Simulation summary

[transition-state theory on r2SCAN+rVV10] amorphous Si3N4 surface with 4.3 NH2 nm⁻² and 4.3 NH nm⁻², reaction [C8H17O3P]H* + Hf(NMe2)4 → [C8H17O3P]Hf(NMe2)3* + HNMe2 (Hf(NMe2)4 = tetrakis(dimethylamido)hafnium) at a full inhibitor layer of octylphosphonic acid (bound by OctPO3H2 + NH2* → PC8H18O3* + NH3; 4.3 per nm²), less one molecule per cell,, 10 Pa gas pressure, 1.16 nm² cell (remark: not checked against measurements; from a constrained structure, not a true saddle; its edge-sharing tetrahedra may be unusually reactive; one patch of a glass that a learned potential made; the reference layer relaxed to a lower form; the slab has a lower form; with estimated vibrations): log10 of the net rate per site in s⁻¹ at 150 °C, ignoring competing reactions = -11.9, log10 of the net rate per site in s⁻¹ at 250 °C, ignoring competing reactions = -10.9, log10 of the net rate per site in s⁻¹ at 350 °C, ignoring competing reactions = -10.2
[transition-state theory on rev-vdW-DF2//r2SCAN+rVV10] methylated amorphous SiO2 (a model of SiOCH), with 2.8 Si-CH3 and 1.4 OH per nm², carrying the product of O-H* + Mo(PhEt)2 → O-Mo(PhEt)(PhEt·H)*, reaction Mo(PhEt)(PhEt·H)* + H2 → MoH(PhEt)* + PhEt·H2, 1.45 nm² cell, gas at 10 Pa (remark: not checked against measurements; a lower path may exist; one patch of a glass that a learned potential made; the precursor's own reaction is doubtful; the slab may have a lower form): log10 of the net rate per site in s⁻¹ at 150 °C, ignoring competing reactions = -8.1, log10 of the net rate per site in s⁻¹ at 250 °C, ignoring competing reactions = -6.1, log10 of the net rate per site in s⁻¹ at 350 °C, ignoring competing reactions = -4.7, log10 of the net rate per site in s⁻¹ at 450 °C, ignoring competing reactions = -3.7